Computed values

Task: estimate the r²SCAN result for aluminum tantalate (P2/c).
Answer: Hill-averaged shear modulus GH 113.3 GPa, Hill-averaged Young's modulus 292.6 GPa, VRH Poisson's ratio 0.291, aggregate compressional wave velocity VP 7.167 km/s and polycrystalline shear wave velocity 3.892 km/s

Q: What does LDA give for AgLi₅ (P6̄2m)?
A: The E_form is -0.10 eV/atom.

Task: estimate the HSE06 result for Li2RhGa (F-43m).
Answer: DOS within ~0.2 eV of EF 0.279 states/eV per atom and average vF 9.229 10⁵ m/s

Q: What does HSE06 give for As₃Ga₂In₂P (P3m1) (+3.6% uniaxial strain along [0001])?
A: The calculated minimum direct band gap is 0.284 eV.

Q: What does PBEsol give for GeSiW (C2/c)?
A: The DOS within ~0.2 eV of EF is 0.386 states/eV per atom, the Hill-averaged shear modulus GH is 102.3 GPa, the Hill-averaged Young's modulus is 263.7 GPa, the free-carrier plasma energy averaged over all directions is 3.577 eV, the bulk resistivity × MFP, directional mean is 18.35 10⁻¹⁶ Ω m² and the VRH Poisson's ratio is 0.289.

Q: What does evGW0@r²SCAN give for K2La2SSe3 (P3m1)?
A: The calculated energy gap is 3.70 eV.

Q: What does r²SCAN give for Cl₄Li₃Na (Imm2)?
A: The volume is 21.5 Å³ per atom.

Task: estimate the HSE06+D3 result for selenium monosulfide (P1) (+1.5% biaxial strain in the (010) plane).
Answer: lowest ω_opt(Γ) (< 0 if imaginary) 52.46 cm-1

Q: What does HSE06 give for Nb₅V (Cmmm)?
A: The DOS within ~0.2 eV of EF is 1.117 states/eV per atom.

Q: What does HSEsol give for Ca₂N₃Sb (C2/c)?
A: The calculated minimum direct band gap is 2.544 eV.

Task: estimate the r²SCAN result for CTa₂Zn (R3m).
Answer: volume 14.2 Å³ per atom

Q: What does Hartree-Fock give for LiScNiSi (F-43m)?
A: The B0 is 96 GPa.

Task: estimate the BEEF-vdW result for HI₂Rb (I4/mcm).
Answer: E_form -0.91 eV/atom

Task: estimate the AM05 result for In₂Ir (P4/mmm).
Answer: DOS within ~0.2 eV of EF 0.291 states/eV per atom, average vF 8.134 10⁵ m/s, Hill-averaged shear modulus GH 47.52 GPa, Hill-averaged Young's modulus 124.9 GPa, c11 179.3 GPa and c12 53.54 GPa

Q: What does BEEF-vdW give for Na2ThBr6 (P-31m) (remark: doubtful)?
A: The hole effective mass (harmonic mean over directions) is 2.599 m0.

In experiments on HfSiO4 (amorphous), the static permittivity is 11.
Task: estimate the PBEsol result for scheelite-type HfSiO4 (I41/a).
Answer: εs 14.9